Compound & Space group & System & Method & Result & expt. \\
\hline
Na2LaCu2Te4 & C2/m & no spin & r2SCAN+rVV10 & D_calc 5.33 g/cm^3; crystal binding energy relative to isolated atoms 3.64 eV atom⁻¹; electronic density of states at the Fermi level N(EF) 0.384 per eV per atom & - \\
Zn₄Ru & No. 87 & - & DFT (r2SCAN) & D_calc 8.84 g/cm^3; energy above the convex hull of competing phases 81 meV per atom; crystal binding energy relative to isolated atoms 2.52 eV atom⁻¹; electronic density of states at the Fermi level N(EF) 0.27 per eV per atom & - \\
Al₅Ti₂Sc & No. 139 & - & revTPSS & D_calc 3.46 g/cm^3; electronic density of states at the Fermi level N(EF) 0.56 per eV per atom & - \\
Sn₂Au₃La & No. 71 & - & DFT (r2SCAN) & D_calc 11.38 g/cm^3; energy above the convex hull of competing phases 39 meV per atom; crystal binding energy relative to isolated atoms 3.99 eV atom⁻¹; electronic density of states at the Fermi level N(EF) 0.33 per eV per atom & - \\
MgBa₃Si₂O₈ & No. 147 & - & DFT (r2SCAN) & D_calc 5.18 g/cm^3; energy above the convex hull of competing phases 3 meV per atom; crystal binding energy relative to isolated atoms 6.07 eV atom⁻¹ & - \\
Co₄FeTh & No. 187 & - & DFT (r2SCAN) & D_calc 10.04 g/cm^3; energy above the convex hull of competing phases 88 meV per atom; crystal binding energy relative to isolated atoms 4.94 eV atom⁻¹; electronic density of states at the Fermi level N(EF) 1.39 per eV per atom & - \\
SrAlSiN3 & Pmn21 & - & r2SCAN+rVV10 & D_calc 4.22 g/cm^3; energy above the convex hull of competing phases 32 meV per atom; crystal binding energy relative to isolated atoms 5.65 eV atom⁻¹ & SrAlSiN3 (orthorhombic, Cmc21): density 4.145 g/cm³ (calculated from X-ray cell) \\
RuSe₂ & No. 58 & - & DFT (r2SCAN) & D_calc 7.80 g/cm^3; energy above the convex hull of competing phases 13 meV per atom; crystal binding energy relative to isolated atoms 4.30 eV atom⁻¹ & RuSe2 (Pa-3): cohesive energy 4.59 eV per atom (heats of formation); RuSe2 (pyrite, Pa-3): density 8.25 g/cm³ \\
InBa₂ & No. 62 & - & r2SCAN+rVV10 & D_calc 5.01 g/cm^3; energy above the convex hull of competing phases 11 meV per atom; crystal binding energy relative to isolated atoms 2.80 eV atom⁻¹; electronic density of states at the Fermi level N(EF) 1.35 per eV per atom & - \\
FeMg₇Li₈Rb₈O₁₆ & No. 8 & - & DFT (r2SCAN) & D_calc 3.65 g/cm^3; energy above the convex hull of competing phases 47 meV per atom; crystal binding energy relative to isolated atoms 4.05 eV atom⁻¹ & - \\
CuHf₃N & No. 63 & - & DFT (r2SCAN) & D_calc 12.87 g/cm^3; energy above the convex hull of competing phases -40 meV per atom; crystal binding energy relative to isolated atoms 6.50 eV atom⁻¹; electronic density of states at the Fermi level N(EF) 0.60 per eV per atom & - \\
TaAlSrO₅ & No. 15 & - & DFT (r2SCAN) & D_calc 5.87 g/cm^3; energy above the convex hull of competing phases 9 meV per atom; crystal binding energy relative to isolated atoms 6.76 eV atom⁻¹ & - \\
Ta₂Te & No. 129 & - & vdW-DF-cx & D_calc 12.82 g/cm^3; energy above the convex hull of competing phases -7 meV per atom; electronic density of states at the Fermi level N(EF) 0.79 per eV per atom & - \\
SnPdNb₂ & No. 71 & - & r2SCAN+rVV10 & D_calc 9.76 g/cm^3; energy above the convex hull of competing phases 12 meV per atom; crystal binding energy relative to isolated atoms 5.71 eV atom⁻¹; electronic density of states at the Fermi level N(EF) 0.72 per eV per atom & - \\
Th3Rh7Be2 & R-3m & - & DFT (r2SCAN) & D_calc 11.98 g/cm^3; energy above the convex hull of competing phases 89 meV per atom; crystal binding energy relative to isolated atoms 6.06 eV atom⁻¹; electronic density of states at the Fermi level N(EF) 0.71 per eV per atom & - \\
CeCoSi & P4/nmm & - & DFT (r2SCAN) & D_calc 6.77 g/cm^3; energy above the convex hull of competing phases -24 meV per atom; crystal binding energy relative to isolated atoms 5.10 eV atom⁻¹; electronic density of states at the Fermi level N(EF) 0.89 per eV per atom & - \\